Computed values

When SrPtCd [Pnma] is calculated with r2SCAN, the width of hyperbolic range is 0.00 eV and the mean interband ε2 from 800 to 2500 nm is 28.
We ran r2SCAN+U+rVV10 on Fe2LiKI8 [C2/m, No. 12] and found that its energy above hull is 81 meV/atom, its density is 4.05 g/cm³ and its formation energy with spin-orbit coupling is -0.640 eV/atom.
When Zr6O [Pnma, No. 62] is calculated with r2SCAN, the mean Bader charge (Zr) is 0.25 e and the mean Bader charge (O) is -1.51 e.
When Zn2RbP3O10 [C2/c, No. 15] is calculated with r2SCAN, the mean Bader basin volume (Rb) is 28.2 Å³, the mean Bader basin volume (Zn) is 11.2 Å³, the mean Bader basin volume (P) is 2.9 Å³ and the mean Bader basin volume (O) is 17.9 Å³.
When Mg6SrBa [Amm2, No. 38] is calculated with r2SCAN, the energy of formation is 0.0 eV/atom.
When GaVO4 [C2/m] is calculated with r2SCAN, the shear modulus is 64.4 GPa, the Young's modulus is 170 GPa, the Poisson ratio is 0.32, the density is 4.52 g/cm³, the hydrostatic bulk modulus is 151 GPa and the universal anisotropy index is 0.33.
When C18H28CoN14O2S2 [P-1, No. 2] is calculated with r2SCAN+rVV10, the nearest neighbours (O–H) is 0.97 Å, the nearest neighbours (C–H) is 1.08 Å, the nearest neighbours (C–N) is 1.18 Å, the nearest neighbours (C–S) is 1.62 Å and the nearest neighbours (Co–N) is 2.05 Å.
When AlRh4Sc5 [P4/mmm, No. 123] is calculated with r2SCAN, the states at the Fermi level is 0.34 per eV per atom.
We ran HSE06 on CsFeS2O8 [P-3, No. 147] and found that its sizes of the largest moments within atomic spheres (Fe) is 4.12 μB.
We ran r2SCAN on Heusler AlZrCo2 and found that its volume is 14 Å³/atom.
We ran r2SCAN shifted to the HSE06 gap on BiSnF5 [C2/c] and found that its onset of direct absorption at 1 per μm is 4.22 eV, its calculated onset above band gap is 0.07 eV, its onset of direct absorption at 10 per μm is 4.52 eV, its direct absorption at 589 nm is 0.00 per μm and its efficiency of an ideal solar cell 0.5 μm thick by direct absorption is 0.0 %.
We ran r2SCAN+rVV10 on SrBaSeS [R3m, No. 160] and found that its energy above hull is 29 meV/atom, its cohesive energy is 4.90 eV/atom and its density is 4.43 g/cm³.